r2SCAN+rVV10 gives Ti2O3(CNO)2 [C2/m] a density of 2.61 g/cm³, an energy above competing phases of 753 meV/atom and a cohesive energy of 5.75 eV/atom.
Boltzmann equation in r2SCAN gives the copper zinc aluminum sulfide CuZn₂AlS₄ [I4̄] (temperature: 300) a mean lattice thermal conductivity in r2SCAN at 300 K of 12.5 W/(m K).
PBEsol gives ε-HfH₂ a phonon-limited resistivity at 300 K along the best direction of 11.76 μΩ cm, a ratio of the highest to the lowest resistivity by direction of 1.02, a phonon-limited resistivity at 77 K by Ziman's formula of 2.25 μΩ cm, a rise of the phonon-limited resistivity with temperature at 300 K of 0.39 % per K, a Drude lifetime of the electrons at 300 K of 25.0 fs and a plasma energy in PBEsol of 4.06 eV.
r2SCAN with spin-orbit coupling predicts that ordered CdSn₀.₅Si₀.₅As₂ [I4̄] has a band gap with spin-orbit coupling in r2SCAN of 0.53 eV.